[PBE+D3(BJ)] ScSbSeTe₂ (space group #8): ⟨dNN⟩ (Sc site, 5-fold coordination) = 2.912 angstrom
[GGA-PBE] ScAl₃O₆ (space group #6): ⟨dNN⟩ (Sc site, 5-fold coordination) = 2.028 angstrom
[GGA-PBEsol] ScAl3B2N6 (space group Cm): ⟨dNN⟩ (Sc site, 5-fold coordination) = 2.165 angstrom